SrAlSi in P-6m2, (11-22) surface
functional: r²SCAN
workfunction: 3.51 eV

ScTiOs₂ in Fm3̄m, (210) surface plane
functional: GGA-PBEsol
workfunction: 4.09 eV

YNiSi₂ in Cmcm, (110) surface plane, non-spin-polarized
functional: r²SCAN
workfunction: 3.25 eV

ZrTe₃ in Cmcm, (041) surface plane
functional: r2SCAN+D4
workfunction: 5.13 eV

Ge₃Te₄ in R3̄m, (0001) surface plane
functional: r2SCAN+rVV10
workfunction: 4.92 eV

D022-TiGa₃, (112) surface plane
functional: r²SCAN
workfunction: 4.14 eV

Ni2Al5Te2 in P-3m1, (0001) surface, no spin
functional: r2SCAN+rVV10
workfunction: 3.62 eV

Mo4ReSi3 in I4/mcm, (411) surface
functional: r²SCAN
workfunction: 4.49 eV

Heusler ScCu₂Al, (221) surface plane
functional: GGA-PBEsol
workfunction: 3.57 eV

ScB3 in P6/mmm, (21-31) surface
functional: r²SCAN
workfunction: 3.62 eV

Y₆Al₂C in Fm3̄m, (111) surface plane
functional: r²SCAN
workfunction: 3.61 eV

WIrGa in F-43m, (210) surface
functional: r²SCAN
workfunction: 4.55 eV

Y2RhAg in Fm-3m, (211) surface
functional: GGA-PBEsol
workfunction: 3.23 eV

cubic Laves phase CuBe₂, (311) surface plane
functional: r²SCAN
workfunction: 4.96 eV

HfZrN in Cmmm, (021) surface plane
functional: r²SCAN
workfunction: 3.92 eV

TaW₆ in R3̄m, (112̄0) surface plane
functional: r2SCAN+D4
workfunction: 4.81 eV